Formula  Space group  Case  Method  Remark  Energy of substitution [eV]
MgRh4Zn2In  No. 123  Cd on the Mg site, 1 in 4  HSE06  -  1.07
AuIn2  Fm-3m  Ti substituting for In, 1 in 16  vdW-DF-C09  doubtful: it includes the strain energy of another functional's geometry  0.45